| compound | space group | case | functional | lowest optical phonon frequency at Γ (imaginary shown as negative) [cm^-1] |
|---|---|---|---|---|
| orthorhombic NbMo2Si6 | C222 | ε_biax = +2% in the (001) plane | r²SCAN | 178.9 |
| rhombohedral Zr2InN | R-3m | - | GGA-PBEsol | 89.82 |
| NbVN2 | Imm2 | - | SevenNet-l3i5 (machine-learned potential) | 118.9 |
| orthorhombic YAl2B2N5 | Imm2 | - | PET-OMat-S (machine-learned potential) | -74.76 |
| tetragonal VNO5 | P4/nmm | - | PET-OMat-S+D3(BJ) (machine-learned potential) | -145.6 |
| rhombohedral CS2 | R-3c | P = 8 GPa | r2SCAN+D3(BJ) | 40.48 |
| triclinic VN2F4 | P-1 | - | r2SCAN+D3(BJ) | 26.75 |
| ZrRuTe | F-43m | - | r²SCAN | 180.1 |